Calculations on an isolated pair of neutral Mn and Au atoms (lowest electronic state found, relative to the separate atoms) with scalar-relativistic Hartree-Fock (remark: not checked against measurements) yield an energy relative to the separated atoms at R = 2.2 Å of -0.116 eV.